Task: estimate the DD-PBE0 on HSE06 geometries result for S<sub>N</sub>–Va<sub>Ga</sub> in wurtzite gallium(III) nitride (charge +1, spin 3/2, about C3v symmetry, nucleus: N with 3 Ga at 1.93 to 1.94 Å, with the most spin, mean of 3 alike) (remark: the ground state is unsure).
Answer: isotropic ¹⁴N hfcc 11.2 MHz, ¹⁴N anisotropic hyperfine constant b (A∥ = a + 2b) 12.7 MHz, e²Qq/h (¹⁴N) 4.10 MHz and N↑ − N↓ in the atom's Voronoi cell 0.834 electrons

Task: estimate the HSE06 on r2SCAN geometries result for F-43m AlSb containing 5.4×10²⁰ cm⁻³ of Be_Al defects (3.12% of Al sites) (periodic impurity array (q = 0), undoped r2SCAN+rVV10 latt. params., w/o SOC) (remark: not checked against measurements).
Answer: no. of itinerant holes per dopant atom 1 and theoretical host bandgap before doping 1.739 eV

Task: estimate the HSE06 result for C_O with added H near the a-HfO<sub>2</sub>/a-InGaZn<sub>4</sub>O<sub>7</sub> interface (0.2 Å deep in a-HfO<sub>2</sub>, measured from interface 1) (remark: one site in one model; includes a wider rearrangement of the stack; an unsure charge correction; its depth differs with its charge; the passivant doesn't stay bonded at the defect; not checked against measurements).
Answer: passivation energy with respect to molecular H<sub>2</sub> for E<sub>F</sub> at midgap of amorphous InGaZn<sub>4</sub>O<sub>7</sub> (exothermic < 0) -1.15 eV

Task: estimate the r2SCAN with HSE06 band edges result for Li<sub>La</sub> in hexagonal lanthana (at the chemical-potential limit giving the lowest formation energy, Δμ(Li) = -2.42 eV, Δμ(La) = -7.53 eV (elemental references)) (remark: not checked against measurements).
Answer: charge-state 0 formation energy (E<sub>F</sub> at the VB maximum) 2.54 eV, charge-state -2 formation energy (E<sub>F</sub> at the VB maximum) 5.26 eV and formation energy with the Fermi level at midgap -0.03 eV

Q: What does r2SCAN ΔSCF on r2SCAN+rVV10 geometries give for an F atom (in a molecule with no bond to the surface; bonded to Cl) of intact adsorbed ClF3 on α-Al<sub>2</sub>O<sub>3</sub> (0001) (hydroxylated, bridging OH: 15.3 nm⁻²) (adsorbed at an areal density of 0.73/nm²) (remark: not checked against measurements)?
A: The initial-state part of the F 1s shift (relative to F bonded to Cl in gaseous ClF3, 1.61 Å from its heavy neighbour) is -2.59 eV.

Task: estimate the r²SCAN result for the recoil ejection of Cl from the surface of surface obtained by adding 2.2 Cl atoms per nm² to bare Al(110) (outermost Cl atom with 1 Cl-Al bond to the surface, recoil along the outward surface normal, 0.90 nm² cell, 0 K) (remark: this method missed its lab check on differences between elements' cohesive energies).
Answer: unrelaxed removal energy of neutral Cl (all atoms fixed) 3.79 eV

Q: What does HSE06 on r2SCAN geometries give for an O atom (bonded to 4 Ga; 3.97 Å from the defect) at interstitial H (charge +1; as a hydroxyl; nearest metals Ga at 2.4 Å, Ga at 2.5 Å, Ga at 2.5 Å, Ga at 2.6 Å and Ga at 3.0 Å) in Ga<sub>2</sub>O<sub>3</sub> in the amorphous state (remark: such values missed their lab check; a learned potential made the glass)?
A: The ¹⁷O QCC (C_Q) is 2.31 MHz.

Task: estimate the r²SCAN result for InAs (F-43m) with Sb on 3.12% of the As sites (5.6×10²⁰ cm⁻³) (periodic array of neutral dopants, at the undoped r2SCAN+rVV10 lattice, no spin-orbit coupling) (remark: not checked against measurements).
Answer: folding-corrected conduction band slope dE/dk relative to the undoped band's, at the energy one electron per dopant would fill up to 1, unfolded conduction-band spectral weight at the Fermi level expected for one electron per dopant 96 %, site-projected CB weight on Sb (at the filling level for 1 electron/dopant) 1.3 % and projected weight of the undoped conduction band on the atom to be replaced, at the level one electron per dopant would reach 1.1 %

Q: What does r2SCAN+rVV10 give for an O vacancy with 2 N in place of 2 O beside it near the interface of amorphous HfO2 on monolayer WS2 (1.1 Å deep in a-HfO<sub>2</sub>, measured from interface 1) (remark: one site in one model; a metastable level in HSE06; involves a charge at which two N have bonded as N2 or its anion; a nearby site is lower; a lower state of another sort isn't counted; the defect moves or rebonds away from this site; includes a wider rearrangement of the stack; the same calculation in HSE06 missed its lab check)?
A: The ε(+5/+4) − E<sub>VBM</sub> (monolayer WS<sub>2</sub>) is 1.26 eV and the ε(+4/+3) − E<sub>VBM</sub> (monolayer WS<sub>2</sub>) is 1.49 eV.

Q: What does r2SCAN+rVV10 give for N-doped Pca2₁ ZrO<sub>2</sub> with N substituting on 3.12% of the anion sublattice and compensating O vacancies on 1.56% of O sites ((001) film, in-plane strain -2% (biaxial), Zr<sub>32</sub>O<sub>61</sub>N<sub>2</sub> cell, uniform P → −P path via the tetragonal structure) (remark: this method missed its lab check; real films switch at far lower fields)?
A: The intrinsic coercive field for forward switching, from the steepest slope of the energy path is 8.8 MV/cm and the backward intrinsic coercive field (maximum-slope estimate from the switching path) is 6.9 MV/cm.

Q: What does HSE06 give for C<sub>N</sub>–O<sub>N</sub> in Si<sub>2</sub>N<sub>2</sub>O (disilicon dinitride oxide) [No. 36] (charge +1, spin 1/2, about C1 symmetry, nucleus: O with 3 Si at 1.76 to 1.80 Å, part of the defect, 2.8 Å from the atom with the most spin)?
A: The smallest-magnitude principal value of the ¹⁷O hyperfine tensor is 1.48 MHz, the intermediate-magnitude principal value of the ¹⁷O hyperfine tensor is 1.75 MHz, the ¹⁷O principal hyperfine coupling constant (largest in magnitude) is 2.14 MHz and the core-polarization contribution to the ¹⁷O isotropic hyperfine coupling constant is -0.09 MHz.

Q: What does rev-vdW-DF2 give for an ordered monolayer of the amine C4H11N (R-NH2 → RNH2*, R = butyl) on bare MgO(100) surface (Γ = 4.55 molecules nm⁻², 2/cell)?
A: The number of gauche defects in the chains is 0 per cell, the mean number of adsorbate–substrate bonds is 1 per molecule and the mean d(N_mol–Mg_surf) is 2.35 Å.

Task: estimate the HSE06 result for O interstitial near the amorphous Al<sub>2</sub>O<sub>3</sub>/amorphous InGaZnO<sub>4</sub> interface (1.5 Å into the amorphous InGaZnO4 from interface 2, bonded to 1 In + 2 O at charge +2, bonded to 1 Al + 1 Ga + 1 In + 1 Zn at charge -2) (remark: one site in one model; its depth differs with its charge).
Answer: net spin polarization N↑ − N↓ in charge state -1 1 μ_B, minimum bond length at the O atom (O–Al bond), charge state -1 1.883 Å, atomic charge of O in the intrinsic atomic orbital basis, charge state -1 -0.83 e and largest atomic Hirshfeld spin population, on O, charge state -1 0.65 μ_B

Q: What does PBEsol ΔSCF on r2SCAN+rVV10 geometries give for a Si atom (in a molecule with no bond to the surface; bonded to O and 3 C) of intact adsorbed SiMe3(OEt) on Ru(0001)-p(2×2)-O (θ = 1/4, hcp sites) (adsorbed at an areal density of 0.99/nm²) (remark: its lab check passed, but had no case like this; the hole is probably overscreened in this small cell)?
A: The Si 2p3/2 core-level binding energy relative to E<sub>F</sub> (calibrated against one experimental peak) is 100.80 eV.

Q: What does HSE06 give for P on Si's site near the interface of SiO2 on Si(001) (model 3) (1.5 Å into the amorphous SiO2 from interface 2, at a site bonded to 4 O) (remark: one site in one model; one charge is only metastable; includes a wider rearrangement of the stack; not converged with the cell's size; this method missed its lab check)?
A: The +1/-1 CTL with respect to the VBM of Si is 1.48 eV, the E<sub>C</sub> − E<sub>t</sub> (+1/-1, Si) is -0.35 eV, the (+1/-1) charge transition level above the VBM of amorphous SiO<sub>2</sub> is 5.53 eV, the depth of the (+1/-1) defect level below the conduction band edge of amorphous SiO<sub>2</sub> is 1.94 eV, the 0/-1 CTL with respect to the VBM of Si is 1.42 eV and the E<sub>C</sub> − E<sub>t</sub> (0/-1, Si) is -0.30 eV.

Q: What does HSE06 on r2SCAN geometries give for a Zn atom (bonded to 4 O; 2.90 Å from the defect) at an O vacancy holding two H (charge +2; as one H on metal and a hydroxyl; the missing O was bonded to 2 Ga and 1 Zn; nearest metals Ga at 1.5 Å, Zn at 2.4 Å, Ga at 2.5 Å, Zn at 3.1 Å and Zn at 3.3 Å) in gallium zinc oxide (amorphous, 1 Ga per 1 Zn) (remark: such values missed their lab check; a learned potential made the glass)?
A: The C_Q(⁶⁷Zn) is 21.4 MHz.

Q: What does HSE06 give for a Si vacancy near the interface of HfSiO4 on Si(001) (0.4 Å into the Si from interface 1, the upper (001) face of Si against HfSiO4, at a site bonded to 2 O + 2 Si) (remark: one site in one model; this method missed its lab check)?
A: The isotropic 29Si hyperfine parameter at the most spin-polarized atom in charge state -1 is -229.1 MHz.

Q: What does optB88-vdW//rev-vdW-DF2 give for Cl elimination from adsorbed SiHCl<sub>3</sub> to adsorbed SiHCl<sub>2</sub> on Si-terminated IrSi(011) (lattice axes b < a < c) carrying 7.6 preadsorbed Si/nm² (cell cross-section 1.57 nm^2) (remark: the same calculation in rev-vdW-DF2 missed its lab check on clean surfaces' barriers; the clean surface's value is doubtful; the saddle is mainly another motion than the bond's breaking)?
A: The ΔE<sub>TS</sub> relative to the clean surface (gas-phase reference for both) is 0.25 eV.

Task: estimate the HSE06 ΔSCF on r2SCAN+rVV10 geometries result for a C atom (in C3H9OSi; bonded to 2 H, O and C) of the adsorbed product of the step O-H* + SiHMe(OEt)2 → O-SiHMe(OEt)* + EtOH on a-SiO<sub>2</sub> (4.1 OH/nm²) (adsorbed at an areal density of 0.69/nm²) (remark: not checked against measurements; one small patch, and a learned potential made the glass; the surface is metastable, as it has a lower form; the product may have lower forms).
Answer: core-level C 1s binding-energy shift (relative to C bonded to 2 H, O and C in gaseous SiHMe(OEt)2) -0.02 eV

Q: What does HSE06 at r2SCAN's lattice give for C<sub>i</sub>–C<sub>i</sub> in cubic diamond (carbon) (charge -1, C1 symmetry, local vibrational mode: the 3rd highest of 9 found about its light atoms, mainly a stretch of C-C)?
A: The harmonic vibrational frequency is 1755 1/cm.

Task: estimate the HSE06 result for Ag on Zn's site next to Ga on Zn's site in wurtzite ZnO [P63mc] (charge +1, spin 1/2, about C1 symmetry, nucleus: Zn with 4 O at 1.96 to 1.99 Å, 3.08 Å from the atom with the most spin) (remark: the isotropic part lacks core polarization).
Answer: ⁶⁷Zn A-tensor principal value closest to zero -4.27 MHz, zinc-67 hyperfine interaction along the principal axis of intermediate coupling strength -6.31 MHz and largest-magnitude principal value of the ⁶⁷Zn hyperfine tensor -6.74 MHz

Q: What does r²SCAN give for Ga<sub>Zr</sub>–Nb<sub>Zr</sub> in baddeleyite (zirconium dioxide) (charge state 0) (remark: such values missed their lab check, which had only other elements)?
A: The initial-state Zr 3d core-level binding energy shift relative to the pristine crystal for an atom 3.1 Å from the defect center is 0.21 eV, the initial-state Zr 3d core-level binding energy shift relative to the pristine crystal for an atom 4.4 Å from the defect center is -0.13 eV and the initial-state Zr 3d core-level binding energy shift relative to the pristine crystal for an atom 5.2 Å from the defect center is 0.16 eV.

Task: estimate the PBEsol on rescaled r2SCAN geometries result for a freestanding 0.8-nm-thick (10-10)-oriented thin film of intermetallic Pt<sub>2</sub>Al<sub>3</sub> [No. 164] (7 atomic layers, symmetric Al termination) (remark: this method missed its lab check on elements' work functions).
Answer: work function Φ 3.84 eV

Q: What does HSE06 on r2SCAN geometries give for an In atom (bonded to 5 O; 3.12 Å from the defect) at interstitial H (charge -1; as H on metal; nearest metals Ga at 1.6 Å, In at 2.9 Å, In at 3.1 Å, Zn at 3.2 Å and In at 3.3 Å) in amorphous phase of In-Ga-Zn-O with 10:1:1 cation stoichiometry (remark: such values missed their lab check, which had only other elements; a learned potential made the glass; the structure isn't a minimum in HSE06; usually not the lowest form at this charge; the sign means little, as η is near 1)?
A: The nuclear quadrupole interaction constant C_Q(¹¹⁵In) is -87 MHz.